First-principles data

Within HSE06-D3(BJ)//r²SCAN+rVV10, the reaction O-AlCl2* + N2H4 → O-AlCl(NHNH2)* + HCl (co-reactant's ligand exchange; following O-H* + AlCl3 → O-AlCl2* + HCl; the grafted Al is bonded to one O and one OH of the surface) on hydroxylated α-cristobalite SiO$_2$(101) (single silanols, 4.9 OH/nm²) (1.63 nm² cell) (remark: not checked against measurements; includes a rearrangement of the surface) is found to have an adsorption energy before reaction (negative if bound) of -1.26 eV.